Compound & System & Method & Remark & sum of the net atomic Bader charges over the adsorbate [e] & Adsorption-induced vacuum level shift [eV] & Size of the Hirshfeld-partitioned spin moment on the adsorbed species [Bohr magnetons] \\
\hline
atomic Cl adsorbed on amorphous SiO2 with 2.1 OSiMe3 and 2.1 OH per nm² & coverage 0.69 per nm² & r²SCAN+rVV10 & distant slab atoms move, so it may depend on the cell's size; one small patch, and a learned potential made the glass; the surface is metastable, as it has a lower form; at best metastable, as a reacted form is lower in r2SCAN+rVV10 & -0.27 & -0.33 & 0.63 \\